DFT results

Calculations on a neutral Li interstitial in ZrTi2Sn2S10 (P3m1) (45-atom cell, from the pure elements) with r²SCAN+rVV10 yield a defect formation energy of -1.90 eV. Calculations on the neutral oxygen interstitial in Ru3CuAl4 (P4/mmm, No. 123) (32-atom cell, chemical potentials of the pure elements) with r²SCAN+D3(BJ)-ATM yield a defect formation energy of -1.02 eV. Calculations on the neutral hydrogen interstitial in BaCuSi2O6 (I4/mmm, No. 139) (40-atom cell, chemical potentials of the pure elements) with PET-OMat-S+D3(BJ) (machine-learned potential) yield a defect formation energy of 1.65 eV. Calculations on a neutral Al-on-As antisite (site 7 of 7) in In3Al5PAs7 (Cm) (48-atom cell, from the pure elements) with r²SCAN+D3(BJ)-ATM (remark: doubtful: it includes the strain energy of another functional's geometry) yield a defect formation energy of 4.00 eV. With HSE06, we obtain for the neutral hydrogen interstitial in BaCuSi (P4/nmm, No. 129) (24-atom cell, chemical potentials of the pure elements) (remark: doubtful: it includes the strain energy of another functional's geometry) a defect formation energy of -0.23 eV. With r2SCAN, we obtain for neutral arsenic on the germanium site (site 1 of 2) in La8Ge5As (I-4, No. 82) (28-atom cell, chemical potentials of the pure elements) a defect formation energy of -1.32 eV. With MACE-MPA-0 (machine-learned potential), we obtain for neutral magnesium on the iridium site in MgTiIrRh (F-43m, No. 216) (32-atom cell, chemical potentials of the pure elements) a defect formation energy of 2.09 eV. With HSE06, we obtain for the neutral oxygen interstitial in Hf3Pd4 (R-3, No. 148) (28-atom supercell, Hf-rich conditions) (remark: doubtful: it includes the strain energy of another functional's geometry) a defect formation energy of -2.99 eV. With vdW-DF3-opt1, we obtain for neutral zirconium on the rhodium site (site 4 of 5) in ScZr3Rh12 (P4/mmm, No. 123) (32-atom cell, chemical potentials of the pure elements) (remark: doubtful: it includes the strain energy of another functional's geometry) a defect formation energy of -0.44 eV. With HSE06, we obtain for a neutral vacant oxygen site (next to 1 Fe) in YFe2O4 (C2/m, No. 12) (28-atom cell, chemical potentials of the pure elements) (remark: doubtful: it includes the strain energy of another functional's geometry) a defect formation energy of 3.24 eV. With r²SCAN+SOC, we obtain for a neutral vacant tantalum site (next to 8 Ta) in TiTa3 (P4/mmm, No. 123) (32-atom supercell, Ti-rich conditions) (remark: doubtful: it includes the strain energy of another functional's geometry) a defect formation energy of 2.67 eV. Calculations on a neutral Hg-on-Se antisite (site 4 of 5) in Hg3Zn2Se5 (Cm) (30-atom cell, from the pure elements) with r²SCAN+D3(BJ)-ATM yield a defect formation energy of 1.65 eV. Calculations on a neutral vacant molybdenum site (next to 6 C) in CrMoCN (P-3m1, No. 164) (32-atom cell, chemical potentials of the pure elements) with r2SCAN yield a defect formation energy of 3.85 eV. Calculations on neutral interstitial platinum in HfPtGe (Pnma, No. 62) (24-atom cell, chemical potentials of the pure elements) with HSE06 (remark: doubtful: it includes the strain energy of another functional's geometry) yield a defect formation energy of 4.40 eV. With HSE06, we obtain for a neutral vacant tellurium site (site 6 of 8) in Sn2BiSb3Te8 (Cm, No. 8) (42-atom cell, chemical potentials of the pure elements) (remark: doubtful: it includes the strain energy of another functional's geometry) a defect formation energy of 1.60 eV. With PBEsol, we obtain for a neutral vacant tellurium site (site 1 of 4) in a sheet of Sb4SSeTe4 (20-atom cell, chemical potentials of the pure elements) a defect formation energy of 1.67 eV.